Calculated properties

Within r²SCAN+rVV10, the reaction O-Mn(C5H5)* + N2H4 → O-Mn(NHNH2)* + CpH (co-reactant's ligand exchange; following O-H* + MnCp2 → O-Mn(C5H5)* + CpH; the grafted Mn is bonded to one O and one OH of the surface) on α-cristobalite SiO2(101) with 4.9 single Si-OH groups per nm² (surface cell area 1.63 nm²) (remark: this method missed its lab check on barriers; the reference surface isn't in its lowest form) is found to have a forward reaction barrier from the adsorbed state of 1.04 eV and a transition state energy with respect to the isolated reactants of -0.04 eV.
A Lu dopant on a Hf site complexed with F in an interstitial position in monoclinic hafnium oxide (q = -2) was studied in r²SCAN, where its q_Bader(O) at 3.0 Å from the defect centre (mean of 2 atoms, higher-valued of 2 distinct sets there) equals -1.29 e, its O Bader charge (one atom, 3.1 Å from the defect center) equals -1.36 e, its Hf Bader charge (one atom, 3.2 Å from the defect center) equals 2.67 e, its mean Bader charge per atom for 2 O atoms lying 3.3 Å from the defect center equals -1.35 e, its O Bader charge (one atom, 3.5 Å from the defect center) equals -1.37 e and its O Bader charge (one atom, 3.6 Å from the defect center) equals -1.35 e.
Interstitial Al in α-Al2O3 [R-3c] (net spin 1 μB at charge +2 and 0 μB at charge +1) was studied in r²SCAN (remark: one charge is never the lowest (negative U); such values missed their lab check), where its energy released on relaxing charge state +2 from the equilibrium geometry of charge state +1 to its own equals 1.87 eV, its S (q = +2, from the q = +1 geometry) equals 28, its ħω_eff, charge state q = +2, along the +2/+1 configuration coordinate equals 62 meV, its energy released on relaxing charge state +1 from the equilibrium geometry of charge state +2 to its own equals 1.55 eV, its S (q = +1, from the q = +2 geometry) equals 23 and its ħω_eff, charge state q = +1, along the +2/+1 configuration coordinate equals 61 meV.
A Cu dopant on a Ti site in rutile titanium dioxide (net magnetization 2 μB (q = -1), 1 μB (q = -2)) was studied in DD-r²SCAN (remark: depends on the cell's size), where its mass-weighted structural difference ΔQ = (Σ mi ΔR_i²)^½ between charge states -1 and -2 equals 2.82 amu^½ Å and its maximum ionic displacement between the -1 and -2 charge states equals 0.13 Å.
The reaction Si-O + HF → Si-F + H-O of one molecule with one Si-O bond in non-crystalline Na2Si2O5 (mean from a sample of 3 typical bonds) was studied in r²SCAN+rVV10 (remark: barely checked against measurements; a learned potential made the glass; probably about 0.2 eV too low, to judge by coupled cluster on molecules; the search is unsure in glasses with a metal; includes the molecule's move from another atom, where it may react more easily; at some sites a higher saddle may lie on the way), where its activation energy relative to the molecule's lowest-energy state next to the bond equals 1.47 eV.
wurtzite AlN with Zn on 8.33% of the cation sites and Hf on 8.33% of the cation sites ((0001) film at +2% biaxial strain, one quasi-random Al40Zn4Hf4N48 cell, uniform polarization reversal through the layered hexagonal structure) was studied in r²SCAN+rVV10 (remark: this method missed its lab check; real films switch at far lower fields), where its intrinsic switching field from the maximum slope of the energy path, forward equals 22.9 MV/cm and its intrinsic coercive field from the maximum slope of the switching path, backward equals 23.1 MV/cm.
the second transition state in the aqueous oxidation of the Si-Ge bond of SiH(OH)2-GeH3 (a cluster model of SiGe) by ClO⁻ (3 further explicit waters, etchant at 1 mol/L, multistep oxidation; at this point: Ge-O forms, Si-Ge breaks and O-Cl breaks) was studied in ωB97M-V/SMD//B3LYP-D4, where its WBI(Si–Ge_leaving) equals 0.71, its q_IAO(central Si) equals 1.34 e and its IAO atomic charge on the departing Ge atom equals 0.08 e.
Within rev-vdW-DF2, the adjacent Mn_W–O_Se complex in free-standing monolayer 2H-WSe2 (remark: its spin or shape changed in this method; such values missed their lab check) is found to have a (−/2−) double acceptor level above the valence band of 2.32 eV, a (−/2−) double acceptor level below the conduction band of -0.73 eV and a CTL (-1/-2) w.r.t. vacuum of -2.99 eV.